Computed values

ordered In0.5Ga0.375Al0.125N (Cm), point defect V_In^0 (site 1 of 4), 32-atom supercell
functional: LDA
total magnetic moment per cell: 2.961 Bohr magnetons
max. atomic spin moment m_s: 0.724 Bohr magnetons

H2CdO2, P substituting for O in a sheet, 7.14% P
functional: LDA
total magnetic moment per cell: 1 Bohr magnetons
max. atomic spin moment m_s: 0.276 Bohr magnetons

ordered Hf0.5Zr0.5O2 (P-4m2), point defect V_Zr^0, 48-atom supercell
functional: r²SCAN
total magnetic moment per cell: 4.001 Bohr magnetons
max. atomic spin moment m_s: 0.665 Bohr magnetons

Ta2O5 (Pbam), Zr substituting for Ta, 1 in 8
functional: PBEsol
total magnetic moment per cell: 1 Bohr magnetons
max. atomic spin moment m_s: 0.091 Bohr magnetons

zinc silicon nitride (R3m), point defect V_N^0 (next to 1 Si), 28-atom supercell
functional: PBEsol+D3
total magnetic moment per cell: 1 Bohr magnetons
max. atomic spin moment m_s: 0.141 Bohr magnetons

Na3BiO4 (Cmmm), point defect N_O (6-fold site), -0.8% biaxial strain in the (001) plane (indexed on the ordered cell), 6.25% N doping
functional: PBEsol
total magnetic moment per cell: 1 Bohr magnetons
max. atomic spin moment m_s: 0.666 Bohr magnetons

ordered AlP0.8As0.2 (R3m), point defect V_P^0 (site 1 of 4), 30-atom supercell
functional: PBEsol+D3
remark: doubtful
total magnetic moment per cell: 0.333 Bohr magnetons
max. atomic spin moment m_s: 0.027 Bohr magnetons

ScAlO3 (R32), P substituting for O (next to 2 Al and 2 Sc), 1 in 24
functional: PBE
total magnetic moment per cell: 1 Bohr magnetons
max. atomic spin moment m_s: 0.312 Bohr magnetons